- SrPtGa6 [P4/mmm], neutral H interstitial, 32-atom cell: r2SCAN+D3(BJ)+SOC density of states within about 0.4 eV of the Fermi level 0.263 states/eV per atom
- ordered PdSe0.5Te0.75S0.75 [P1]: r2SCAN+rVV10 density of states within about 0.4 eV of the Fermi level 0.545 states/eV per atom
- BaAu3Si [I4mm], neutral interstitial C atom, 25 atoms per supercell: r2SCAN+SOC density of states within about 0.4 eV of the Fermi level 0.388 states/eV per atom
- L10 FePt [P4/mmm], Fe-site Ni, site fraction 1/16: GGA-PBEsol density of states within about 0.4 eV of the Fermi level 0.812 states/eV per atom, spin polarisation near the Fermi level -31.88 %, net spin moment of the cell 50.13 μB, largest spin moment on one atom 2.976 μB
- Ca2Cu3AlGe4 [P-4m2]: r2SCAN+rVV10 density of states within about 0.4 eV of the Fermi level 0.270 states/eV per atom
- MnPt14Pd [P4/mmm], neutral Pt vacancy (site 3 of 5), 32 atoms per supercell: GGA-PBEsol density of states within about 0.4 eV of the Fermi level 1.334 states/eV per atom, spin polarisation near the Fermi level 7.94 %, net spin moment of the cell 7.966 μB, largest spin moment on one atom 3.760 μB
- NiCo2Ge2 [Pmma], Ge-site In (9-fold site), site fraction 1/12: LDA density of states within about 0.4 eV of the Fermi level 0.780 states/eV per atom
- Mg4ScRh5 [P4/mmm], Mg-site Ca (next to 5 Mg, 8 Rh and 1 Sc), site fraction 1/16: vdW-DF3-opt1 density of states within about 0.4 eV of the Fermi level 0.567 states/eV per atom
- TaSi2 [P3212], Ta-site Sc, site fraction 1/9: HISS density of states within about 0.4 eV of the Fermi level 0.206 states/eV per atom
- PuRh3 [Pm-3m], neutral Pu on the Rh site, 32 atoms per supercell: r²SCAN density of states within about 0.4 eV of the Fermi level 1.052 states/eV per atom, spin polarisation near the Fermi level 35.51 %, net spin moment of the cell 34.13 μB, largest spin moment on one atom 4.839 μB
- NaFe2BiO6 [R3], neutral Fe vacancy (site 1 of 2), 40 atoms per supercell: GGA-PBEsol (remark: doubtful: the moment doesn't fit the electron count, so bands are partly filled on this k-mesh) density of states within about 0.4 eV of the Fermi level 0.322 states/eV per atom, spin polarisation near the Fermi level -3.85 %, net spin moment of the cell 21.66 μB, largest spin moment on one atom 2.505 μB
- kotulskite (PdTe) [P63/mmc], P substituting for Pd, 1 in 16: HSE06 density of states within about 0.4 eV of the Fermi level 0.433 states/eV per atom
- Zr4CoGa [P4/mcc], neutral Zr-on-Ga antisite, 24-atom cell: r2SCAN+rVV10 density of states within about 0.4 eV of the Fermi level 1.119 states/eV per atom
- Fe13Si3 [Pm-3m], neutral Fe vacancy (site 2 of 4), 32-atom cell: HSE06 density of states within about 0.4 eV of the Fermi level 0.390 states/eV per atom, spin polarisation near the Fermi level -36.14 %, net spin moment of the cell 65.74 μB, largest spin moment on one atom 3.026 μB
- AgGa6Sn [P4/mmm], Mg substituting for Ag, 1 in 4: r²SCAN density of states within about 0.4 eV of the Fermi level 0.343 states/eV per atom
- BaMg2Au2 [I4/mmm]: BLYP density of states within about 0.4 eV of the Fermi level 0.497 states/eV per atom